First-principles data

| Formula | Space group | Case | Functional | Remark | Formation energy [eV] |
|---|---|---|---|---|---|
| BaCaZnTe$_3$ | #63 | neutral Ba-on-Ca antisite, 36-atom supercell, referenced to the pure elements | r2SCAN+D3(BJ)-ATM+SOC | doubtful: it includes the strain energy of another functional's geometry | 0.02 |
| TlAlI$_4$ | #14 | neutral vacancy on the I sublattice (site 2 of 4), 24-atom supercell, referenced to the pure elements | PBEsol | - | 2.68 |
| Ca$_3$Ir$_2$Si$_4$ | #12 | neutral Ir-on-Ca antisite (15-fold site), 27-atom supercell, referenced to the pure elements | PET-MAD-S 1.6 (machine-learned potential) | - | 2.32 |
| W$_2$CrSe$_4$Te$_2$ | #156 | neutral vacancy on the Cr sublattice, 36-atom supercell, referenced to the pure elements | optB88-vdW | doubtful: it includes the strain energy of another functional's geometry | 1.12 |
| ZrSn$_3$SSe$_7$ | #1 | neutral S-on-Se antisite (site 1 of 7), 24-atom supercell, referenced to the pure elements | rVV10 | - | -0.46 |
| Ga$_3$Al$_2$BAs$_6$ | #156 | neutral interstitial F, 48-atom supercell, referenced to the pure elements | LDA | doubtful: it includes the strain energy of another functional's geometry | -3.58 |
| Rb$_2$OsF$_6$ | #164 | neutral F interstitial, 27-atom supercell, referenced to the pure elements | SevenNet-0 (machine-learned potential) | - | -1.81 |
| La$_3$AlO | #221 | neutral Al-on-La antisite, 40-atom supercell, referenced to the pure elements | PBEsol | doubtful | 1.87 |
| WGa4 | Im-3m | neutral Ga vacancy, 40-atom cell, W-rich | r2SCAN | - | 3.60 |
| MoCr$_2$ | #194 | neutral Cr-on-Mo antisite, 36-atom host supercell, Cr-rich regime | PBEsol | - | 0.92 |
| Zr2TiMo3N6 | P312 | neutral Zr vacancy (site 2 of 2), 36-atom cell, from the pure elements | PET-OMat-S (machine-learned potential) | - | 2.52 |
| Zr$_6$Al$_2$P | #189 | neutral vacancy on the Zr sublattice (11-fold site), 27-atom supercell, referenced to the pure elements | HSE06 | doubtful: it includes the strain energy of another functional's geometry | 3.43 |